{"compound": "borophosphosilicate glass (BPSG) with 3 B and 2 P atoms per 14 Si atoms (Si₂₈B₆P₄O₇₅ cell)", "system": "reaction Si-O + HF → Si-F + H-O of one molecule with one Si-O bond, at one 1.6 Å bond picked for a low transition state, with the attacked Si bonded to 4 O, and the leaving O to 2 Si at an angle of 138° to the bond, in the product", "method": "r2SCAN+rVV10", "remark": "the glass is a bond-switching model", "Si–O distance (attacked atom to leaving atom) [Å]": 2.53, "Si(attacked)–F(molecule) distance [Å]": 1.59, "separation between the incoming molecule's F and the transferred H [Å]": 2.26, "r(leaving O···transferred H) [Å]": 0.99}
{"compound": "gas-phase dissociative electron attachment e⁻ + SiHMe → SiMe + H⁻", "method": "CCSD(T)//ωB97X-D3(BJ)", "remark": "not checked against measurements", "reaction threshold energy from thermochemistry at 0 K [eV]": 2.50}
{"compound": "wurtzite GaN with B on 16.7% of the cation sites", "system": "(0001) film at +3% biaxial strain, one quasi-random Ga40B8N48 cell", "method": "DFT (LDA)", "remark": "not checked against measurements", "electromechanical coupling factor kt² [%]": 3.4}
{"compound": "clean Si(001)-2×1", "system": "band of the twist of SiH2 bonded to Ge and Si (mixed with the wag of SiH2 bonded to Ge and Si; one mode per cell) at the reacting site after the step Si2H6(g) → Si2H5* + H* (at the two atoms of one dimer (bare Si and bare Ge)), 2.4 nm² cell", "method": "DFT (PBEsol)", "remark": "the product may have lower forms", "harmonic frequency [1/cm]": 614}
{"compound": "single Al adatom at an A-type step on Al(111) with Ge in every other edge site", "method": "transition-state theory on r2SCAN+rVV10", "remark": "this method missed its lab check on barriers; the adatom is metastable, as it's lower once it enters or rearranges the surface; the added element's arrangement is assumed; the prefactor is assumed, and may be tenfold off", "push-out rate per path for descending the step at 25 °C [s⁻¹]": 4.7e+09, "push-out rate per path for descending the step at 100 °C [s⁻¹]": 1.7e+10, "push-out rate per path for descending the step at 250 °C [s⁻¹]": 7.5e+10}
{"compound": "amorphous In-Ga-Zn oxide (In:Ga:Zn = 1:3:6)", "system": "Zn atom (bonded to 4 O; to 5 O without the defect; 2.49 Å from the defect) at an O vacancy (charge 0; the missing O was bonded to 1 Ga and 3 Zn; nearest metals Zn at 2.1 Å, Zn at 2.1 Å, Zn at 2.5 Å, Ga at 2.6 Å and Ga at 3.1 Å)", "method": "DFT (r2SCAN)", "remark": "such values missed their lab check; a learned potential made the glass", "C_Q(⁶⁷Zn) [MHz]": 27.4, "η (EFG)": 0.08}
{"compound": "F segregated at the Σ9 (114)[11̄0] symmetric tilt grain boundary in bcc Mo", "system": "one solute atom per 0.84 nm²", "method": "DFT (PBEsol)", "remark": "only its sign in r2SCAN was checked against measurements", "ΔW_sep per solute atom (Rice-Wang), solute at the most stable site of either fracture surface, negative for embrittlement [eV]": -3.06}
{"compound": "4H-SiC", "space_group": "P6₃mc", "system": "Si vacancy, 4H polytype, charge -2, spin 1, on the quasi-cubic site of Si, about Cs symmetry, nucleus: Si with 4 C at 1.82 to 1.90 Å, 4.89 Å from the atom with the most spin, mean of 2 alike", "method": "DD-PBE0 on HSE06 geometries", "remark": "not fully relaxed", "site spin magnetisation (Voronoi-cell integration) [electrons]": 0.009}